Relaxed structures from a DFT study of Ca on Hf's site next to Ta on Hf's site in HfO2 (P21/c)

They can include metastable forms and reference structures, such as a clean host or a free molecule. Learned potentials proposed many of the starting structures, and made any amorphous part.

A periodic cell (CaHf46O96Ta, charge -1), relaxed in HSE06:
144
Lattice="-4.2463 10.3485 -5.2284 4.2463 10.3485 5.2284 11.134 -5.1742 -5.2284" pbc="T T T"
Hf 7.786 7.543 -8.902
O 6.125 6.503 -8.047
O 6.599 3.818 -7.842
O 6.678 9.123 -7.73
O 8.538 7.015 -7.074
O 8.52 1.725 -7.035
O 3.39 6.894 -7.037
Hf 5.105 2.809 -6.765
Hf -0.014 7.977 -6.753
Hf 5.149 7.938 -6.747
Hf 7.338 0.208 -6.323
Ca 7.337 5.333 -6.337
Hf 2.211 5.392 -6.318
Hf 2.23 10.56 -6.311
Hf 7.344 10.568 -6.315
O 9.055 -0.881 -6.021
O 3.914 4.309 -6.036
O -1.195 9.466 -6.018
O 3.938 9.463 -6.022
O 9.086 9.529 -6.046
O 9.231 4.286 -5.9
O 10.903 -3.85 -5.374
O 5.762 1.285 -5.355
O 10.908 1.342 -5.34
O 0.632 6.509 -5.347
O 10.874 6.476 -5.318
O 0.649 11.68 -5.345
O 5.76 11.685 -5.347
O 10.895 11.692 -5.334
O 5.704 6.571 -5.23
O 6.145 3.748 -5.075
O 1.12 9.019 -5.105
O 6.278 9.041 -5.115
O 8.092 0.901 -4.443
O 2.932 6.035 -4.421
O -2.166 11.225 -4.435
O 2.964 11.224 -4.433
O 8.083 11.231 -4.425
O 8.222 6.036 -4.255
Hf 4.686 4.968 -4.154
Hf 4.679 10.12 -4.151
Hf 9.795 -0.217 -4.132
Ta 9.754 4.935 -4.143
Hf -0.46 10.133 -4.135
Hf 9.798 10.128 -4.144
Hf 9.799 15.314 -4.134
Hf 6.864 2.356 -3.72
Hf 12.044 2.374 -3.697
Hf 1.777 7.54 -3.701
Hf 6.889 7.534 -3.697
Hf 12.022 7.54 -3.707
Hf 1.771 12.72 -3.7
Hf 6.891 12.721 -3.7
Hf 12.003 12.738 -3.695
O 8.589 -1.675 -3.4
O 3.486 3.466 -3.406
O 8.63 3.501 -3.437
O 3.491 8.633 -3.409
O 8.615 8.636 -3.42
O -1.653 8.659 -3.381
O -1.612 13.836 -3.45
O 3.492 13.803 -3.423
O 8.539 13.851 -3.409
O 10.458 6.385 -2.763
O 5.329 1.256 -2.737
O 10.451 1.278 -2.731
O 0.21 6.418 -2.73
O 5.324 6.415 -2.685
O 0.206 11.601 -2.725
O 5.319 11.592 -2.729
O 10.455 11.562 -2.724
O 5.326 16.781 -2.737
O 5.796 -1.25 -2.493
O 0.68 3.912 -2.495
O 5.816 3.915 -2.489
O 10.882 3.946 -2.533
O 0.68 9.085 -2.484
O 5.812 9.078 -2.511
O 10.933 9.062 -2.495
O 0.7 14.279 -2.509
O 5.787 14.268 -2.502
O 2.527 1.709 -1.82
O 7.649 1.718 -1.827
O 12.759 1.743 -1.805
O 2.513 6.891 -1.808
O 7.619 6.912 -1.782
O 12.763 6.884 -1.821
O 2.514 12.057 -1.818
O 7.635 12.051 -1.82
O 2.516 17.233 -1.813
Hf -0.891 2.801 -1.524
Hf 4.235 2.81 -1.53
Hf 9.36 2.797 -1.519
Hf -0.876 7.96 -1.52
Hf 4.234 7.971 -1.525
Hf 9.347 7.974 -1.531
Hf -0.917 13.15 -1.548
Hf 4.228 13.147 -1.53
Hf 1.333 0.22 -1.09
Hf 1.338 5.381 -1.082
Hf 6.454 5.389 -1.079
Hf 11.585 5.393 -1.088
Hf 1.327 10.561 -1.073
Hf 6.459 10.56 -1.094
Hf 1.329 15.738 -1.078
O 3.062 4.312 -0.808
O 8.175 4.3 -0.809
O 13.291 4.298 -0.8
O 3.054 9.475 -0.8
O 8.175 9.467 -0.801
O 3.047 14.644 -0.802
O 4.889 6.515 -0.097
O 10.002 6.5 -0.134
O 4.895 11.679 -0.123
O 5.368 3.845 0.113
O 10.483 3.839 0.098
O 0.233 3.854 0.116
O 5.369 9.018 0.108
O 10.489 9.007 0.115
O 0.242 14.187 0.121
O 5.358 14.189 0.113
O 0.247 19.375 0.08
O 0.306 9.048 0.185
O 7.198 6.04 0.812
O 2.086 6.059 0.799
O 12.31 6.059 0.785
O 2.1 11.248 0.787
O 7.205 11.221 0.793
O 2.08 16.398 0.803
Hf 3.808 4.968 1.091
Hf 8.918 4.96 1.082
Hf 3.802 10.14 1.08
Hf 8.92 10.128 1.081
Hf 3.786 15.305 1.085
Hf 6.019 7.548 1.533
Hf 11.156 7.551 1.533
Hf 6.029 12.725 1.525
O 2.622 8.65 1.824
O 7.735 8.634 1.814
O 2.607 13.813 1.819
O 4.443 6.44 2.512
O 4.455 11.608 2.488
O 4.937 9.098 2.716
Hf 3.36 7.989 3.705

A periodic cell (CaHf46O96Ta, charge -2, net moment 1 μB), relaxed in HSE06:
144
Lattice="-4.2463 10.3485 -5.2284 4.2463 10.3485 5.2284 11.134 -5.1742 -5.2284" pbc="T T T"
Hf 7.782 7.547 -8.934
O 6.218 6.44 -7.991
O 6.698 9.081 -7.759
O 6.684 3.913 -7.729
O 3.38 6.877 -7.06
O 8.531 1.703 -7.048
O 8.527 6.891 -7.048
Hf -0.013 7.975 -6.758
Hf 5.11 2.806 -6.747
Hf 5.114 7.971 -6.748
Hf 7.343 0.206 -6.32
Hf 2.222 5.387 -6.313
Hf 7.349 5.395 -6.288
Hf 7.321 10.542 -6.305
Hf 2.205 10.563 -6.319
O 9.087 4.273 -6.075
O 9.075 -0.881 -6.028
O 3.904 4.27 -6.019
O 3.853 9.43 -6.022
O -1.192 9.486 -6.039
O 9.054 9.466 -6.01
O 10.905 -3.841 -5.359
O 5.689 6.434 -5.435
O 5.765 1.317 -5.344
O 10.895 1.323 -5.339
O 0.638 6.503 -5.347
O 10.902 6.508 -5.343
O 0.632 11.682 -5.344
O 5.77 11.715 -5.341
O 10.909 11.698 -5.336
O 6.161 9.114 -5.223
O 6.241 3.815 -5.12
O 1.103 9.013 -5.119
O 8.101 5.915 -4.466
O 8.082 0.854 -4.427
O 2.946 6.042 -4.426
O -2.168 11.219 -4.431
O 2.946 11.23 -4.435
O 8.077 11.198 -4.409
Hf 9.781 4.956 -4.16
Hf 9.804 -0.226 -4.143
Hf 4.711 5 -4.133
Hf -0.452 10.135 -4.144
Hf 4.667 10.127 -4.148
Hf 9.833 10.141 -4.128
Hf 9.803 15.313 -4.141
Hf 6.903 2.366 -3.702
Hf 12.023 2.372 -3.689
Hf 1.774 7.543 -3.703
Ca 6.906 7.599 -3.697
Hf 12.017 7.552 -3.69
Hf 1.771 12.724 -3.705
Hf 6.9 12.723 -3.709
Hf 12.029 12.728 -3.695
O 8.607 -1.708 -3.415
O 8.646 3.409 -3.428
O 3.502 3.477 -3.407
O -1.623 8.62 -3.437
O 3.47 8.63 -3.422
O -1.631 13.814 -3.41
O 3.488 13.803 -3.412
O 8.617 13.82 -3.411
O 8.839 8.609 -3.341
O 10.461 1.238 -2.724
O 5.323 1.256 -2.732
O 0.196 6.419 -2.736
O 10.461 6.426 -2.72
O 0.201 11.606 -2.73
O 10.455 11.611 -2.722
O 5.322 11.653 -2.748
O 5.312 16.786 -2.73
O 5.22 6.366 -2.63
O 5.795 -1.254 -2.515
O 0.692 3.922 -2.503
O 5.845 3.901 -2.505
O 10.938 3.913 -2.487
O 0.677 9.096 -2.508
O 11.082 9.109 -2.507
O 5.698 9.193 -2.46
O 0.681 14.27 -2.501
O 5.803 14.281 -2.504
O 2.525 1.726 -1.81
O 7.649 1.692 -1.818
O 12.77 1.718 -1.801
O 2.483 6.909 -1.802
O 12.799 6.869 -1.828
O 2.515 12.061 -1.815
O 7.644 12.053 -1.82
O 2.505 17.255 -1.79
O 7.712 6.881 -1.638
Ta 9.361 8.003 -1.556
Hf -0.884 2.8 -1.54
Hf 4.252 2.823 -1.535
Hf 9.359 2.808 -1.525
Hf -0.878 7.965 -1.533
Hf 4.249 7.966 -1.538
Hf 4.237 13.148 -1.538
Hf -0.897 13.153 -1.523
Hf 1.34 0.222 -1.094
Hf 1.338 5.392 -1.084
Hf 6.475 5.438 -1.093
Hf 11.569 5.413 -1.089
Hf 1.337 10.558 -1.079
Hf 6.45 10.564 -1.092
Hf 1.333 15.741 -1.085
O 3.052 4.307 -0.796
O 8.172 4.271 -0.786
O 13.299 4.306 -0.795
O 3.043 9.471 -0.791
O 8.168 9.46 -0.788
O 3.056 14.66 -0.813
O 4.877 6.522 -0.067
O 10 6.508 -0.102
O 4.89 11.679 -0.122
O 0.25 3.839 0.104
O 5.356 3.839 0.115
O 10.503 3.862 0.119
O 0.258 9.002 0.107
O 5.363 9.02 0.136
O 10.47 9.003 0.093
O 0.253 14.197 0.098
O 5.362 14.186 0.112
O 0.241 19.377 0.119
O 2.074 6.047 0.809
O 12.338 6.067 0.788
O 2.082 11.225 0.797
O 7.205 11.225 0.808
O 2.071 16.385 0.808
O 7.164 6.005 0.863
Hf 3.803 4.965 1.089
Hf 8.912 4.964 1.083
Hf 3.791 10.132 1.082
Hf 8.914 10.129 1.081
Hf 3.795 15.303 1.081
Hf 6.011 7.544 1.536
Hf 11.137 7.543 1.519
Hf 6.04 12.731 1.528
O 2.61 8.636 1.821
O 7.729 8.632 1.817
O 2.64 13.79 1.795
O 4.44 6.428 2.52
O 4.469 11.605 2.49
O 4.918 9.095 2.739
Hf 3.342 7.985 3.709

A periodic cell (CaHf46O96Ta, charge -3, net moment 2 μB), relaxed in HSE06:
144
Lattice="-4.2463 10.3485 -5.2284 4.2463 10.3485 5.2284 11.134 -5.1742 -5.2284" pbc="T T T"
Hf 7.783 7.551 -8.933
O 6.224 6.442 -7.989
O 6.702 9.079 -7.757
O 6.687 3.915 -7.728
O 8.528 1.7 -7.053
O 3.386 6.871 -7.062
O 8.531 6.892 -7.049
Hf -0.017 7.973 -6.752
Hf 5.11 2.81 -6.746
Hf 5.117 7.973 -6.746
Hf 7.321 0.188 -6.325
Hf 2.221 5.39 -6.307
Hf 7.351 5.398 -6.287
Hf 7.321 10.547 -6.307
Hf 2.2 10.559 -6.326
O 9.084 4.269 -6.076
O 9.083 -0.881 -6.032
O 3.906 4.277 -6.013
O 3.849 9.423 -6.018
O -1.194 9.488 -6.033
O 9.055 9.473 -6.023
O 10.913 -3.835 -5.36
O 5.693 6.437 -5.433
O 5.764 1.327 -5.343
O 10.899 1.326 -5.339
O 0.637 6.505 -5.335
O 10.902 6.507 -5.349
O 0.631 11.676 -5.348
O 5.758 11.706 -5.346
O 10.921 11.712 -5.344
O 6.163 9.116 -5.222
O 6.244 3.82 -5.119
O 1.1 9.011 -5.113
O 8.111 5.923 -4.473
O 8.097 0.872 -4.437
O 2.948 6.048 -4.422
O -2.167 11.22 -4.426
O 2.942 11.226 -4.439
O 8.083 11.238 -4.436
Hf 9.783 4.951 -4.155
Hf 9.798 -0.227 -4.147
Hf 4.716 5.004 -4.13
Hf -0.453 10.135 -4.141
Hf 4.669 10.128 -4.147
Hf 9.82 10.132 -4.121
Hf 9.805 15.316 -4.142
Hf 6.899 2.358 -3.706
Hf 12.024 2.373 -3.687
Hf 1.773 7.544 -3.698
Hf 12.013 7.55 -3.69
Ca 6.928 7.608 -3.679
Hf 1.773 12.722 -3.707
Hf 6.901 12.727 -3.712
Hf 12.024 12.721 -3.693
O 8.61 -1.702 -3.405
O 8.64 3.415 -3.421
O 3.502 3.485 -3.404
O -1.624 8.616 -3.44
O 3.465 8.634 -3.42
O -1.627 13.813 -3.414
O 3.485 13.793 -3.408
O 8.612 13.839 -3.403
O 8.8 8.685 -3.342
O 5.32 11.659 -2.756
O 10.463 1.234 -2.726
O 5.322 1.25 -2.735
O 0.195 6.418 -2.732
O 10.476 6.395 -2.728
O 0.202 11.605 -2.732
O 10.443 11.62 -2.722
O 5.303 16.789 -2.703
O 5.216 6.372 -2.633
O 5.787 -1.265 -2.506
O 0.695 3.925 -2.5
O 5.848 3.903 -2.508
O 10.939 3.898 -2.481
O 0.673 9.094 -2.506
O 11.134 9.111 -2.542
O 5.691 9.197 -2.457
O 0.683 14.27 -2.505
O 5.799 14.29 -2.5
O 2.524 1.733 -1.803
O 7.65 1.682 -1.823
O 12.776 1.715 -1.813
O 2.483 6.91 -1.8
O 12.82 6.859 -1.845
O 2.514 12.057 -1.814
O 7.633 12.081 -1.82
O 2.499 17.256 -1.783
O 7.725 6.859 -1.643
Hf -0.885 2.801 -1.544
Hf 4.259 2.822 -1.538
Hf 9.359 2.807 -1.522
Hf -0.888 7.958 -1.533
Hf 4.254 7.967 -1.537
Ta 9.431 7.992 -1.539
Hf 4.239 13.145 -1.538
Hf -0.895 13.158 -1.523
Hf 1.341 0.225 -1.094
Hf 1.339 5.393 -1.082
Hf 6.494 5.45 -1.097
Hf 11.562 5.428 -1.082
Hf 1.337 10.557 -1.078
Hf 6.472 10.561 -1.087
Hf 1.329 15.739 -1.083
O 3.055 4.309 -0.799
O 8.17 4.257 -0.773
O 13.297 4.302 -0.789
O 3.041 9.467 -0.792
O 8.162 9.517 -0.785
O 3.06 14.662 -0.816
O 4.88 6.521 -0.07
O 4.886 11.684 -0.118
O 10.014 6.448 -0.038
O 0.256 3.842 0.107
O 5.352 3.829 0.115
O 10.506 3.847 0.121
O 0.257 9.003 0.109
O 5.359 9.018 0.139
O 10.548 9.038 0.126
O 0.253 14.193 0.083
O 5.366 14.19 0.113
O 0.245 19.385 0.122
O 2.078 6.048 0.807
O 12.369 6.094 0.779
O 2.085 11.222 0.788
O 7.202 11.239 0.821
O 2.072 16.38 0.809
O 7.16 5.997 0.875
Hf 3.808 4.964 1.084
Hf 8.918 4.967 1.092
Hf 3.794 10.135 1.079
Hf 8.905 10.101 1.054
Hf 3.794 15.3 1.081
Hf 6.011 7.541 1.537
Hf 11.131 7.541 1.521
Hf 6.04 12.733 1.529
O 2.61 8.639 1.819
O 7.712 8.636 1.834
O 2.656 13.776 1.782
O 4.439 6.426 2.517
O 4.476 11.603 2.491
O 4.916 9.095 2.743
Hf 3.341 7.99 3.711

A periodic cell (CaHf46O96Ta, charge -1), relaxed in DD-r2SCAN (22% exact exchange):
144
Lattice="-4.2408 10.328 -5.2028 4.2408 10.328 5.2028 11.0645 -5.164 -5.2028" pbc="T T T"
Hf 7.719 7.531 -8.858
O 6.065 6.488 -8.001
O 6.548 3.814 -7.805
O 6.627 9.109 -7.698
O 8.442 1.744 -6.981
O 3.337 6.901 -6.984
O 8.454 7.03 -7.014
Hf 5.063 2.801 -6.731
Hf 5.103 7.921 -6.713
Hf -0.033 7.958 -6.719
Hf 7.281 0.205 -6.292
Ca 7.279 5.322 -6.307
Hf 2.18 5.378 -6.286
Hf 2.197 10.536 -6.279
Hf 7.288 10.545 -6.284
O 9.007 -0.858 -6.011
O 3.89 4.32 -6.024
O -1.193 9.468 -6.006
O 3.912 9.464 -6.009
O 9.041 9.536 -6.037
O 9.184 4.304 -5.89
O 10.827 -3.84 -5.342
O 5.711 1.285 -5.323
O 10.832 1.341 -5.308
O 0.606 6.498 -5.314
O 10.798 6.465 -5.284
O 0.622 11.659 -5.312
O 5.709 11.663 -5.314
O 10.82 11.671 -5.302
O 5.653 6.561 -5.203
O 6.106 3.739 -5.054
O 1.106 8.998 -5.085
O 6.236 9.021 -5.095
O 8.025 0.88 -4.404
O 2.89 6.003 -4.381
O -2.185 11.181 -4.392
O 2.92 11.182 -4.392
O 8.014 11.187 -4.384
O 8.149 6.001 -4.215
Hf 9.737 -0.213 -4.112
Ta 9.695 4.93 -4.124
Hf 4.652 4.961 -4.132
Hf -0.468 10.117 -4.113
Hf 4.643 10.104 -4.129
Hf 9.739 10.112 -4.124
Hf 9.74 15.287 -4.113
Hf 6.818 2.356 -3.701
Hf 11.972 2.372 -3.678
Hf 1.756 7.528 -3.682
Hf 6.842 7.523 -3.681
Hf 11.951 7.529 -3.688
Hf 1.748 12.699 -3.681
Hf 6.843 12.698 -3.682
Hf 11.933 12.716 -3.677
O -1.596 13.781 -3.452
O 8.548 -1.69 -3.401
O 3.472 3.439 -3.405
O 8.592 3.473 -3.439
O -1.64 8.62 -3.383
O 3.477 8.596 -3.408
O 8.577 8.598 -3.423
O 3.478 13.756 -3.424
O 8.501 13.801 -3.412
O 5.288 1.253 -2.717
O 10.385 1.274 -2.712
O 0.194 6.404 -2.711
O 5.283 6.401 -2.669
O 10.389 6.372 -2.744
O 10.388 11.54 -2.706
O 0.189 11.576 -2.703
O 5.276 11.567 -2.709
O 5.284 16.746 -2.717
O 5.766 -1.245 -2.486
O 0.674 3.907 -2.488
O 5.785 3.91 -2.481
O 10.827 3.941 -2.526
O 10.878 9.049 -2.488
O 0.676 9.069 -2.477
O 5.781 9.063 -2.503
O 5.757 14.242 -2.494
O 0.694 14.253 -2.5
O 2.493 1.727 -1.791
O 7.592 1.733 -1.799
O 12.675 1.763 -1.776
O 2.48 6.898 -1.779
O 7.562 6.919 -1.755
O 12.679 6.892 -1.793
O 7.575 12.048 -1.792
O 2.48 12.055 -1.789
O 2.483 17.22 -1.786
Hf -0.89 2.792 -1.516
Hf 4.21 2.802 -1.52
Hf 9.311 2.789 -1.511
Hf -0.876 7.943 -1.51
Hf 4.21 7.953 -1.516
Hf 9.298 7.955 -1.523
Hf -0.916 13.12 -1.537
Hf 4.204 13.118 -1.521
Hf 1.321 0.216 -1.084
Hf 1.326 5.367 -1.076
Hf 6.417 5.377 -1.075
Hf 11.523 5.379 -1.082
Hf 1.316 10.536 -1.068
Hf 6.422 10.537 -1.088
Hf 1.317 15.703 -1.072
O 3.058 4.325 -0.821
O 8.145 4.312 -0.823
O 13.238 4.312 -0.815
O 3.05 9.478 -0.813
O 8.146 9.469 -0.815
O 3.043 14.636 -0.815
O 4.858 6.504 -0.092
O 9.946 6.49 -0.127
O 4.863 11.658 -0.116
O 0.238 3.842 0.111
O 5.348 3.835 0.108
O 10.437 3.83 0.093
O 5.348 8.998 0.103
O 10.443 8.988 0.109
O 0.246 14.155 0.115
O 5.338 14.158 0.108
O 0.251 19.334 0.076
O 0.31 9.024 0.177
O 2.061 6.024 0.817
O 7.15 6.008 0.826
O 12.237 6.027 0.8
O 2.076 11.204 0.803
O 7.156 11.179 0.808
O 2.056 16.344 0.818
Hf 3.793 4.96 1.087
Hf 8.878 4.954 1.078
Hf 3.787 10.123 1.076
Hf 8.88 10.111 1.077
Hf 3.772 15.278 1.081
Hf 5.991 7.536 1.525
Hf 11.102 7.54 1.525
Hf 6.001 12.703 1.518
O 2.628 8.61 1.796
O 7.715 8.596 1.788
O 2.613 13.765 1.792
O 4.422 6.425 2.505
O 4.432 11.583 2.482
O 4.926 9.083 2.699
Hf 3.355 7.969 3.688

A periodic cell (CaHf46O96Ta, charge -2, net moment 1 μB), relaxed in DD-r2SCAN (22% exact exchange):
144
Lattice="-4.2408 10.328 -5.2028 4.2408 10.328 5.2028 11.0645 -5.164 -5.2028" pbc="T T T"
Hf 7.715 7.535 -8.889
O 6.157 6.425 -7.945
O 6.634 3.908 -7.695
O 6.648 9.065 -7.724
O 8.453 1.722 -6.993
O 3.328 6.883 -7.007
O 8.448 6.898 -6.992
Hf 5.065 2.797 -6.713
Hf -0.033 7.955 -6.723
Hf 5.069 7.951 -6.714
Hf 7.287 0.203 -6.287
Hf 2.189 5.373 -6.282
Hf 7.291 5.381 -6.257
Hf 2.171 10.539 -6.287
Hf 7.265 10.517 -6.274
O 9.041 4.291 -6.066
O 9.027 -0.858 -6.016
O 3.878 4.28 -6.008
O 3.83 9.433 -6.011
O -1.19 9.487 -6.027
O 9.007 9.468 -5.999
O 5.638 6.424 -5.401
O 10.828 -3.833 -5.326
O 5.714 1.316 -5.312
O 10.818 1.323 -5.307
O 0.61 6.492 -5.314
O 10.825 6.496 -5.31
O 0.604 11.661 -5.312
O 5.717 11.691 -5.309
O 10.832 11.675 -5.304
O 6.12 9.092 -5.199
O 6.199 3.804 -5.1
O 1.087 8.992 -5.097
O 8.013 0.83 -4.385
O 8.028 5.876 -4.421
O 2.903 6.009 -4.386
O -2.187 11.175 -4.389
O 2.901 11.187 -4.394
O 8.009 11.155 -4.368
Hf 9.744 -0.223 -4.121
Hf 9.722 4.949 -4.137
Hf 4.674 4.991 -4.112
Hf -0.461 10.118 -4.121
Hf 4.634 10.109 -4.126
Hf 9.772 10.123 -4.106
Hf 9.743 15.285 -4.119
Hf 6.856 2.364 -3.684
Hf 11.95 2.37 -3.67
Hf 1.752 7.53 -3.684
Hf 11.945 7.539 -3.672
Ca 6.857 7.584 -3.68
Hf 1.748 12.701 -3.686
Hf 6.852 12.7 -3.69
Hf 11.957 12.705 -3.676
O 8.568 -1.726 -3.416
O 3.486 3.45 -3.407
O 8.609 3.378 -3.431
O -1.612 8.58 -3.439
O 3.455 8.593 -3.423
O -1.62 13.765 -3.41
O 3.474 13.755 -3.412
O 8.578 13.771 -3.413
O 8.8 8.57 -3.344
O 10.395 1.232 -2.704
O 5.281 1.251 -2.712
O 0.179 6.404 -2.716
O 10.397 6.407 -2.702
O 0.184 11.58 -2.71
O 5.28 11.627 -2.728
O 10.388 11.586 -2.702
O 5.271 16.75 -2.711
O 5.179 6.35 -2.614
O 5.764 -1.25 -2.506
O 0.685 3.916 -2.495
O 5.812 3.895 -2.497
O 10.882 3.905 -2.479
O 0.671 9.08 -2.5
O 11.023 9.098 -2.5
O 5.667 9.175 -2.451
O 0.675 14.243 -2.493
O 5.772 14.254 -2.497
O 2.49 1.742 -1.781
O 7.59 1.71 -1.79
O 12.686 1.734 -1.773
O 2.451 6.914 -1.775
O 12.716 6.876 -1.8
O 7.585 12.049 -1.793
O 2.481 12.057 -1.786
O 2.471 17.242 -1.762
O 7.647 6.885 -1.611
Hf -0.885 2.791 -1.531
Hf 4.226 2.813 -1.526
Hf 9.309 2.797 -1.517
Hf -0.879 7.947 -1.524
Hf 4.224 7.947 -1.529
Ta 9.307 7.983 -1.55
Hf -0.896 13.123 -1.514
Hf 4.211 13.119 -1.528
Hf 1.327 0.217 -1.088
Hf 1.326 5.378 -1.078
Hf 6.434 5.421 -1.087
Hf 11.507 5.396 -1.083
Hf 1.324 10.533 -1.073
Hf 6.411 10.54 -1.086
Hf 1.321 15.706 -1.08
O 3.047 4.318 -0.808
O 8.141 4.282 -0.8
O 13.245 4.317 -0.808
O 3.037 9.471 -0.803
O 8.136 9.463 -0.799
O 3.052 14.652 -0.826
O 4.845 6.51 -0.063
O 9.945 6.497 -0.097
O 4.857 11.657 -0.114
O 0.254 3.828 0.1
O 5.335 3.829 0.109
O 10.456 3.85 0.114
O 0.261 8.981 0.103
O 5.341 8.999 0.131
O 10.424 8.983 0.089
O 0.257 14.165 0.093
O 5.34 14.155 0.107
O 0.245 19.335 0.114
O 2.05 6.014 0.824
O 12.264 6.033 0.804
O 2.057 11.182 0.813
O 7.155 11.183 0.824
O 2.047 16.331 0.823
O 7.115 5.972 0.878
Hf 3.787 4.958 1.085
Hf 8.87 4.957 1.078
Hf 3.776 10.114 1.078
Hf 8.873 10.111 1.076
Hf 3.778 15.275 1.077
Hf 5.984 7.532 1.528
Hf 11.084 7.531 1.511
Hf 6.01 12.709 1.52
O 2.614 8.598 1.796
O 7.709 8.593 1.792
O 2.644 13.742 1.77
O 4.418 6.413 2.513
O 4.445 11.579 2.484
O 4.907 9.078 2.721
Hf 3.337 7.964 3.692

A periodic cell (CaHf46O96Ta, charge -3, net moment 2 μB), relaxed in DD-r2SCAN (22% exact exchange):
144
Lattice="-4.2408 10.328 -5.2028 4.2408 10.328 5.2028 11.0645 -5.164 -5.2028" pbc="T T T"
Hf 7.717 7.538 -8.889
O 6.164 6.426 -7.943
O 6.638 3.909 -7.694
O 6.652 9.063 -7.723
O 8.451 1.718 -6.999
O 3.334 6.877 -7.009
O 8.453 6.899 -6.994
Hf 5.065 2.8 -6.712
Hf -0.037 7.954 -6.717
Hf 5.073 7.954 -6.712
Hf 7.267 0.187 -6.292
Hf 2.187 5.376 -6.277
Hf 7.294 5.384 -6.256
Hf 2.166 10.534 -6.294
Hf 7.266 10.523 -6.276
O 9.038 4.287 -6.067
O 9.034 -0.859 -6.02
O 3.879 4.287 -6.001
O 3.826 9.425 -6.007
O -1.192 9.49 -6.02
O 9.01 9.478 -6.016
O 5.642 6.427 -5.399
O 10.836 -3.827 -5.327
O 5.714 1.326 -5.311
O 10.823 1.325 -5.307
O 0.609 6.493 -5.304
O 10.824 6.495 -5.317
O 0.603 11.654 -5.316
O 5.705 11.683 -5.314
O 10.845 11.69 -5.313
O 6.122 9.095 -5.198
O 6.202 3.81 -5.1
O 1.085 8.991 -5.092
O 8.03 0.85 -4.397
O 8.039 5.885 -4.43
O 2.904 6.014 -4.383
O -2.186 11.175 -4.384
O 2.898 11.183 -4.398
O 8.017 11.199 -4.398
Hf 9.74 -0.224 -4.125
Hf 9.724 4.945 -4.132
Hf 4.678 4.994 -4.109
Hf -0.463 10.117 -4.118
Hf 4.635 10.11 -4.125
Hf 9.76 10.113 -4.101
Hf 9.747 15.288 -4.119
Hf 6.852 2.356 -3.688
Hf 11.952 2.37 -3.67
Hf 1.75 7.531 -3.679
Hf 11.939 7.537 -3.672
Ca 6.876 7.591 -3.662
Hf 1.751 12.699 -3.688
Hf 6.853 12.704 -3.692
Hf 11.952 12.699 -3.676
O 8.571 -1.72 -3.406
O 8.602 3.386 -3.423
O 3.485 3.456 -3.404
O -1.612 8.576 -3.441
O 3.449 8.596 -3.42
O 8.753 8.65 -3.353
O 3.471 13.745 -3.408
O -1.615 13.763 -3.416
O 8.573 13.791 -3.403
O 5.28 1.245 -2.717
O 10.397 1.228 -2.706
O 0.179 6.402 -2.713
O 10.417 6.373 -2.711
O 0.185 11.58 -2.713
O 5.278 11.633 -2.736
O 10.378 11.595 -2.702
O 5.262 16.754 -2.687
O 5.17 6.354 -2.617
O 5.755 -1.262 -2.496
O 0.687 3.919 -2.492
O 5.814 3.896 -2.501
O 10.884 3.888 -2.473
O 0.667 9.078 -2.497
O 11.075 9.103 -2.534
O 0.677 14.244 -2.498
O 5.768 14.263 -2.493
O 5.658 9.18 -2.448
O 2.489 1.749 -1.774
O 7.59 1.698 -1.796
O 12.693 1.731 -1.787
O 2.45 6.916 -1.772
O 12.736 6.864 -1.815
O 2.48 12.055 -1.785
O 7.574 12.076 -1.792
O 2.465 17.243 -1.756
O 7.653 6.858 -1.62
Hf -0.886 2.791 -1.535
Hf 4.232 2.812 -1.529
Hf 9.308 2.796 -1.514
Hf -0.887 7.941 -1.524
Hf 4.228 7.949 -1.529
Ta 9.375 7.971 -1.535
Hf -0.894 13.128 -1.514
Hf 4.213 13.116 -1.529
Hf 1.328 0.219 -1.088
Hf 1.327 5.379 -1.077
Hf 6.45 5.431 -1.091
Hf 11.503 5.407 -1.077
Hf 1.323 10.533 -1.073
Hf 6.432 10.537 -1.081
Hf 1.317 15.704 -1.079
O 3.049 4.32 -0.812
O 8.139 4.266 -0.785
O 13.244 4.31 -0.801
O 3.035 9.468 -0.805
O 8.126 9.52 -0.793
O 3.055 14.654 -0.829
O 4.847 6.509 -0.065
O 4.852 11.663 -0.111
O 9.966 6.435 -0.036
O 0.259 3.831 0.102
O 5.33 3.818 0.11
O 10.46 3.835 0.116
O 0.26 8.982 0.105
O 5.336 8.998 0.134
O 10.497 9.018 0.124
O 0.258 14.162 0.079
O 5.343 14.159 0.108
O 0.25 19.343 0.117
O 2.054 6.014 0.822
O 12.298 6.06 0.795
O 2.061 11.179 0.804
O 7.151 11.196 0.838
O 2.048 16.326 0.825
O 7.111 5.965 0.89
Hf 3.792 4.956 1.08
Hf 8.876 4.96 1.086
Hf 3.778 10.118 1.075
Hf 8.863 10.085 1.05
Hf 3.777 15.272 1.078
Hf 5.984 7.528 1.528
Hf 11.079 7.528 1.513
Hf 6.01 12.711 1.521
O 2.615 8.601 1.793
O 7.692 8.599 1.809
O 2.659 13.728 1.757
O 4.417 6.411 2.509
O 4.452 11.577 2.485
O 4.905 9.078 2.724
Hf 3.338 7.968 3.693
